Simulation summary

the SiCN model cluster Si(OH)3-N(CH3)2 at the first transition state of its silicon–nitrogen bond cleavage by HF in aqueous medium (3 further explicit waters, etchant at 1 mol/L, associative path; at this point: Si-F forms) was studied in B3LYP-D4/C-PCM, where its d(Si–N) for the bond to the leaving group equals 1.889 Å, its magnitude of the imaginary wavenumber equals 162 cm⁻¹, its r(Si–F, forming) equals 2.374 Å and its angle between the incoming and leaving groups at the reaction center equals 180 degrees. Within B3LYP-D4/C-PCM, the third intermediate in the aqueous cleavage of the Si-N bond of Si(NH2)(OH)2-NHSiH3 (a cluster model of silicon nitride) by F⁻ (3 further explicit waters, etchant at 1 mol/L, associative path; at this point: adduct) is found to have a d(Si–N) for the bond to the leaving group of 2.155 Å, a new Si–F bond length of 1.722 Å and a ∠(new ligand–central atom–leaving group) of 172 degrees. the first transition state in the aqueous cleavage of the Si-N bond of Si(NH2)2F-NHSiH3 (a cluster model of silicon nitride) by F⁻ with NH4⁺ (3 further explicit waters, etchant at 1 mol/L, its parts already together, associative path; at this point: Si-F forms) was studied in B3LYP-D4/C-PCM, where its d(Si–N) for the bond to the leaving group equals 1.720 Å, its magnitude of the imaginary wavenumber equals 97 cm⁻¹, its r(Si–F, forming) equals 2.474 Å and its angle between the incoming and leaving groups at the reaction center equals 80 degrees. the reaction of SiH3N(CH3)2 with SiH2Cl2 to form SiH3SiHCl2 and HN(CH3)2 in the gas phase was studied in ωB97X-D3(BJ), where its length of the first reactant's silicon–nitrogen bond undergoing reaction equals 1.72 Å, its Mayer bond order of the reacting Si-N bond in the first reactant equals 1.11, its Hirshfeld charge of Si in the first reactant equals 0.34 e, its d(H–Si) of the reacting bond in the second reactant equals 1.47 Å and its Mayer bond order of the reacting H-Si bond in the second reactant equals 0.94. gaseous Si(NH2)(OMe)⁺ (doublet, cation of: amido(methoxo)silicon) was studied in ωB97X-D3(BJ), where its Si–N distance equals 1.648 Å, its Si–O distance equals 1.566 Å and its N–Si–O angle equals 117 degrees. Within ωB97X-D3(BJ), the transition state of the gas-phase protolysis SiH3N(CH3)2 + CH3OH → SiH3OCH3 + HN(CH3)2 (singlet path) is found to have a Si-N distance (breaking bond) of 1.86 Å, a MBO(Si–N) for the breaking bond of 0.79, a H-O distance (breaking bond) of 1.24 Å, a MBO(H–O) for the breaking bond of 0.46, a length of the developing silicon–oxygen bond of 2.07 Å and a Mayer bond order between the bond-forming Si and O atoms of 0.48. SiF3-N(SiH3)2 in an aqueous medium (reactant, before attack at the bond written as a dash) was studied in B3LYP-D4/C-PCM, where its d(Si–N) for the bond to the leaving group equals 1.675 Å. Within B3LYP-D4/C-PCM, the first intermediate in the aqueous cleavage of the Si-N bond of SiF-NH at a corner of the cage Si4(NH)6, whose other corners bear H (a cluster model of silicon nitride) by H3PO4 (3 further explicit waters, etchant at 1 mol/L, associative path; at this point: adduct) is found to have a d(Si–N) for the bond to the leaving group of 1.731 Å, a new Si–O bond length of 1.787 Å and a ∠(new ligand–central atom–leaving group) of 95 degrees. the sixth intermediate in the aqueous cleavage of the Si-N bond of Si(NH2)3-NHSiH3 (a cluster model of silicon nitride) by water (helped by H2SO4) (3 further explicit waters, etchant at 1 mol/L, its parts already together, associative path; at this point: adduct) was studied in B3LYP-D4/C-PCM, where its d(Si–N) for the bond to the leaving group equals 1.948 Å. the third intermediate in the aqueous cleavage of the Si-N bond of Si(NH2)2(OH)-N(SiH3)2 (a cluster model of silicon nitride) by HF2⁻ (3 further explicit waters, etchant at 1 mol/L, associative path; at this point: adduct) was studied in B3LYP-D4/C-PCM, where its d(Si–N) for the bond to the leaving group equals 2.035 Å, its new Si–F bond length equals 1.664 Å and its ∠(new ligand–central atom–leaving group) equals 86 degrees. Within B3LYP-D4/C-PCM, the first transition state of Si-N bond breaking in the wet etching of SiCN by aqueous HF2⁻ (cluster model Si(CH3)(OH)2-NHSiH3) (3 further explicit waters, etchant at 1 mol/L, associative path; at this point: Si-F forms) is found to have a d(Si–N) for the bond to the leaving group of 1.895 Å, a magnitude of the imaginary wavenumber of 150 cm⁻¹, a r(Si–F, forming) of 2.425 Å and an angle between the incoming and leaving groups at the reaction center of 166 degrees. Within B3LYP-D4/C-PCM, the first transition state in the aqueous cleavage of the Si-N bond of Si(NHSiH3)2(NH2)-NH2 (a cluster model of silicon nitride) by water (helped by H2PO4⁻) (3 further explicit waters, etchant at 1 mol/L, associative path; at this point: Si-O forms) is found to have a d(Si–N) for the bond to the leaving group of 1.870 Å, a magnitude of the imaginary wavenumber of 74 cm⁻¹, a r(Si–O, forming) of 2.188 Å and an angle between the incoming and leaving groups at the reaction center of 79 degrees.